First-principles data

| crystal | symmetry | functional | a-axis lattice constant [Å] | cell length b [Å] | c [Å] | mass density [g/cc] | average nearest-neighbour interatomic distance [Å] | lattice angle β of the conventional cell [°] |
|---|---|---|---|---|---|---|---|---|
| Co2SnGe | P21/c | PBEsol | 6.820 | 6.263 | 5.370 | 8.954 | 2.369 | 90.11 |